DFT results

Formula & Symmetry & Method & Result \\
\hline
La$_{6}$Pd$_{13}$Zn$_{4}$ & Im-3m, No. 229 & r2SCAN meta-GGA & imaginary part of the interband dielectric function at 3 eV 13; imaginary part of the interband dielectric function at 5 eV 7.8 \\
NbVGaC & P6$_{3}$mc, No. 186 & r2SCAN meta-GGA & imaginary part of the interband dielectric function at 3 eV 19; imaginary part of the interband dielectric function at 5 eV 14 \\
SrPdCu$_{4}$ & F-43m, No. 216 & r2SCAN meta-GGA & imaginary part of the interband dielectric function at 0.5 eV 3.2; imaginary part of the interband dielectric function at 0.75 eV 23; imaginary part of the interband dielectric function at 1 eV 83; imaginary part of the interband dielectric function at 1.25 eV 49; imaginary part of the interband dielectric function at 1.5 eV 24; imaginary part of the interband dielectric function at 2 eV 12 \\
Mg$_{4}$AgAu$_{3}$ & R-3m, No. 166 & r2SCAN meta-GGA & imaginary part of the interband dielectric function at 0.5 eV 65; imaginary part of the interband dielectric function at 0.75 eV 30; imaginary part of the interband dielectric function at 1 eV 21; imaginary part of the interband dielectric function at 1.25 eV 28; imaginary part of the interband dielectric function at 1.5 eV 28; imaginary part of the interband dielectric function at 2 eV 13 \\
MnRhPtGa & Pmmm, No. 47 & r2SCAN meta-GGA & imaginary part of the interband dielectric function at 0.5 eV 65; imaginary part of the interband dielectric function at 0.75 eV 49; imaginary part of the interband dielectric function at 1 eV 32; imaginary part of the interband dielectric function at 1.25 eV 26; imaginary part of the interband dielectric function at 1.5 eV 24; imaginary part of the interband dielectric function at 2 eV 18 \\
Ta2V3Sn & P63/mmc & r2SCAN meta-GGA & imaginary part of the interband dielectric function at 3 eV 16; imaginary part of the interband dielectric function at 5 eV 11 \\
K$_{2}$TeCl$_{5}$ & Cmcm, No. 63 & r2SCAN+rVV10 & imaginary part of the interband dielectric function at 3 eV 0.02; imaginary part of the interband dielectric function at 5 eV 1.5 \\
Zr3Ga & Pm-3m & r2SCAN meta-GGA & imaginary part of the interband dielectric function at 3 eV 16; imaginary part of the interband dielectric function at 5 eV 6.4 \\
Ca$_{2}$YInO & P4/mmm, No. 123 & r2SCAN meta-GGA & imaginary part of the interband dielectric function at 3 eV 8.0; imaginary part of the interband dielectric function at 5 eV 5.6 \\
BiCuSnS4 & Imma & r2SCAN meta-GGA & imaginary part of the interband dielectric function at 0.5 eV 0.35; imaginary part of the interband dielectric function at 0.75 eV 3.7; imaginary part of the interband dielectric function at 1 eV 4.7; imaginary part of the interband dielectric function at 1.25 eV 6.3; imaginary part of the interband dielectric function at 1.5 eV 6.3; imaginary part of the interband dielectric function at 2 eV 3.1 \\
BaAg5In7 & Imm2 & r2SCAN meta-GGA & imaginary part of the interband dielectric function at 3 eV 9.9; imaginary part of the interband dielectric function at 5 eV 2.9 \\
Ba$_{2}$MgIr$_{4}$Si$_{4}$ & Cmcm, No. 63 & r2SCAN meta-GGA & imaginary part of the interband dielectric function at 0.5 eV 57; imaginary part of the interband dielectric function at 0.75 eV 23; imaginary part of the interband dielectric function at 1 eV 11; imaginary part of the interband dielectric function at 1.25 eV 13; imaginary part of the interband dielectric function at 1.5 eV 13; imaginary part of the interband dielectric function at 2 eV 15 \\
ScMo$_{13}$P$_{9}$ & P-6m2, No. 187 & r2SCAN meta-GGA & imaginary part of the interband dielectric function at 0.5 eV 100; imaginary part of the interband dielectric function at 0.75 eV 53; imaginary part of the interband dielectric function at 1 eV 49; imaginary part of the interband dielectric function at 1.25 eV 44; imaginary part of the interband dielectric function at 1.5 eV 34; imaginary part of the interband dielectric function at 2 eV 25 \\
Sr$_{3}$Cu$_{2}$O$_{7}$ & I4/mmm, No. 139 & r2SCAN meta-GGA & imaginary part of the interband dielectric function at 3 eV 4.9; imaginary part of the interband dielectric function at 5 eV 0.36 \\
Y$_{3}$ZnAl$_{2}$ & P-3m1, No. 164 & r2SCAN meta-GGA & imaginary part of the interband dielectric function at 3 eV 16; imaginary part of the interband dielectric function at 5 eV 4.3 \\
Sc$_{2}$Zn$_{3}$Ge$_{3}$ & Pmmm, No. 47 & r2SCAN meta-GGA & imaginary part of the interband dielectric function at 3 eV 13; imaginary part of the interband dielectric function at 5 eV 9.7 \\